Simulation summary

compound & theory & theoretical least direct gap [eV] & observed \\
\hline
wurtzite-stannite Cu2HgGeS4 & HSE06 & 1.23 & band gap = 1.6 eV (high-temperature orthorhombic) \\